Computed values

crystal  space group  method  result
Hf3Ti2TaPd8  P4/mmm  r²SCAN  magnetization M 0.0 Bohr magnetons per atom
BiInSn6Te8  P4/mmm  r²SCAN  V/N 33 Å3/atom